Simulation summary

compound & symmetry & theory & shear modulus (Hill average) [GPa] & Young's modulus (Hill average) [GPa] & elastic constant C11 [GPa] & elastic constant C12 [GPa] & elastic constant C13 [GPa] & elastic constant C33 [GPa] \\
\hline
HfWN2 & P-6m2 & PET-OMat-S (machine-learned potential) & 190.2 & 472.8 & 561.0 & 146.6 & 185.6 & 609.0 \\